{"formula": "Ga2 Ge1 O8 Sc2", "sg": "C2/m", "case": "neutral V_O (next to 2 Ga and 1 Ge), 26-atom cell, from the pure elements", "xc": "HSE", "energy of formation [eV]": 5.41}
{"formula": "Mo1 Si1 Zr1(001) slab", "sg": "Pnma", "case": "16.3 Å film", "xc": "optB88-vdW", "remark": "doubtful: it includes the strain energy of another functional's geometry", "surface energy γ [J/m²]": 2.51}
{"formula": "Co2 Ni4 Pt1(010) slab", "sg": "Imm2", "case": "5.2 Å film", "xc": "GGA-PBEsol", "work function [eV]": 4.98}
{"formula": "Cr2 O11 Ta2", "sg": "R-3m", "case": "2D sheet, 1 layer", "xc": "LDA+U", "remark": "doubtful", "reciprocal of the direction-averaged inverse hole effective mass [m₀]": 1.391}
{"formula": "Sc2RuNi", "sg": "Fm-3m", "case": "(110) surface, 8.9 Å film", "xc": "r²SCAN", "surface energy γ [J/m²]": 1.87}
{"formula": "In1 Sr3 Zn1(001) slab", "sg": "Cmcm", "case": "11.3 Å film", "xc": "r²SCAN+D3(BJ)-ATM+SOC", "remark": "doubtful: it includes the strain energy of another functional's geometry", "surface energy γ [J/m²]": 0.59}
{"formula": "Bi1 N1 Sr3(11-20) slab", "sg": "P63/mmc", "case": "10.9 Å film", "xc": "HISS+SOC", "ionization energy [eV]": 2.57}
{"formula": "Mn4CuAl5", "sg": "P4/mmm", "xc": "MACE-MPA-0 (machine-learned potential)", "bulk modulus K [GPa]": 134}
{"formula": "Cu2 In1 O4", "sg": "I41/a", "case": "neutral Cu_In, 28-atom cell", "xc": "AM05", "remark": "doubtful: the smearing may have much effect on the result", "total spin magnetic moment of the cell [μ_B]": 0.000, "maximum local spin moment [μ_B]": 0.001}
{"formula": "O10 Sr4 Ti3", "sg": "I4/mmm", "case": "Ga_Ti (site 2 of 2), 16.7% Ga", "xc": "r²SCAN", "remark": "doubtful: the moment doesn't fit the electron count, so bands are partly filled on this k-mesh", "total spin magnetic moment of the cell [μ_B]": 0.875, "maximum local spin moment [μ_B]": 0.103}
{"formula": "Co2 Fe3 Pd1", "sg": "P4/mmm", "xc": "GGA-PBEsol", "c13 [GPa]": 179.5, "c33 [GPa]": 281.8, "c44 [GPa]": 125.3, "maximum local spin moment [μ_B]": 2.856, "Poisson's ratio (Voigt–Reuss–Hill average)": 0.307, "longitudinal wave velocity of the polycrystalline aggregate [km/s]": 5.961}
{"formula": "Pt2Cu", "sg": "I4/mmm", "case": "(001) surface, 5.6 Å film", "xc": "MEAM (force field)", "surface energy γ [J/m²]": 2.09}
{"formula": "Sc3CoAl3Sn2", "sg": "P-62m", "case": "(10-10) surface, 6.0 Å film", "xc": "DFT-LDA", "electronic density of states near the Fermi level (within about 0.2 eV) [states/eV per atom]": 0.734}
{"formula": "Fe4 Nb5 Si4", "sg": "I4/m", "case": "neutral Fe_Si, 26-atom cell", "xc": "r²SCAN", "average outward displacement of the defect's nearest neighbors [Å]": 0.005, "largest displacement magnitude among host-lattice atoms [Å]": 0.154}
{"formula": "Cr1 Ir1 Mn1 Si1", "sg": "F-43m", "xc": "PBEsol+SOC", "remark": "doubtful", "magnetic moment [μB/atom]": 0.50}
{"formula": "In1 Pd1 Tb1(10-10) slab", "sg": "P-62m", "case": "6.6 Å film", "xc": "MACE-MPA-0 (machine-learned potential)", "surface energy γ [J/m²]": 1.09}
{"formula": "Cl6 Na1 Rb2 Rh1(10-10) slab", "sg": "P-3m1", "case": "6.0 Å film", "xc": "DFT-LDA", "ionization energy [eV]": 5.33}
{"formula": "LaZnAl", "sg": "C2/m", "xc": "TM", "electronic density of states near the Fermi level (within about 0.4 eV) [states/eV per atom]": 0.581}
{"formula": "YZr2Zn9", "sg": "R-3m", "xc": "GGA-PBEsol", "formation energy from the elements [eV/atom]": -0.33}
{"formula": "Al1 Pt6 Zn8(10-11) slab", "sg": "R-3", "case": "11.7 Å film", "xc": "DFT-LDA", "remark": "doubtful: it includes the strain energy of another functional's geometry", "surface energy γ [J/m²]": 1.72}
{"formula": "Sr4Ag", "sg": "I4/m", "xc": "r²SCAN", "cell volume per atom [Å³ per atom]": 45.0}
{"formula": "Fe2 Sb3(10-11) slab", "sg": "R-3c", "case": "5.2 Å film", "xc": "r²SCAN", "remark": "doubtful", "work function [eV]": 4.68}
{"formula": "ordered Cd0.25Hg0.25Zn0.5Se", "sg": "Pm", "xc": "GGA-PBEsol", "density [g/cm³]": 6.236, "average nearest-neighbor distance [Å]": 2.488, "unit-cell parameter a [Å]": 5.873, "b-axis length [Å]": 4.133, "unit cell dimension c [Å]": 8.334, "conventional-cell β [°]": 90.06}
{"formula": "Ge1 O3 Zn1", "sg": "Pnma", "case": "S_O (4-fold site), 1 in 24", "xc": "GGA-PBEsol", "substitutional energy [eV]": 3.58}
{"formula": "Cu4 Ni1", "case": "film with its surfaces parallel to the (110) planes, about 8 Å thick ({210} on the underlying cubic axes), with Ir for the outermost Cu", "xc": "r²SCAN", "magnetic moment [μB/atom]": 0.37}
{"formula": "Ga2 Pd2 Pt1 Rh1", "case": "film with its surfaces parallel to the (110) planes, about 7 Å thick (on the ordered crystal's own axes)", "xc": "GGA-PBEsol", "electronic density of states near the Fermi level (within about 0.2 eV) [states/eV per atom]": 0.599}
{"formula": "Nb1 Ru6 Ta2 Ti3", "sg": "I4/mmm", "case": "neutral V_Ru (next to 2 Nb, 2 Ta and 4 Ti), 24-atom cell", "xc": "GGA-PBEsol", "electronic density of states near the Fermi level (within about 0.4 eV) [states/eV per atom]": 0.753}
{"formula": "Co8 Cu1(001) slab", "sg": "I4/mmm", "case": "5.2 Å film", "xc": "GGA-PBEsol", "surface energy γ [J/m²]": 2.88}
{"formula": "Au3 Sr1", "sg": "R-3m", "xc": "HSE", "remark": "doubtful: it includes the strain energy of another functional's geometry", "formation energy from the elements [eV/atom]": -0.50}
{"formula": "Mo1 O10 Ti1 V2", "sg": "P4", "case": "neutral v_V, 28-atom cell", "xc": "DD-PBE0", "remark": "doubtful: differences from other cells or methods may come from unequal k-meshes, smearings or other settings", "maximum local spin moment [μ_B]": 0.416}
{"formula": "F2 H1 Li1", "sg": "P63/mmc", "case": "neutral H_i, 32-atom cell", "xc": "GGA-PBEsol", "total spin magnetic moment of the cell [μ_B]": 1}
{"formula": "S1 Zr1", "sg": "P4/nmm", "case": "Ir_Zr, 1 in 16", "xc": "rMS-RPBEl", "remark": "doubtful: it includes the strain energy of another functional's geometry", "substitutional energy [eV]": 2.11}